DFT results

According to RPBE ΔSCF on r2SCAN+rVV10 geometries, a surface W atom (bonded to 10 W, and to Cl of the adsorbate; level with the adsorbate-free surface's top heavy atom; one of 2 alike) beside reacted SiH3Cl (split into SiH3 (on W) and Cl (on W)) on bare W(110) surface (adsorbate coverage of 0.88 per nm²) (remark: its lab check passed, but had no case like this; other products may be lower) has a W 4f7/2 core-level binding energy (CLBE, Fermi-level reference, aligned to one measured peak) of 31.25 eV and a ΔBE(W 4f7/2) vs. the substrate peak of -0.15 eV.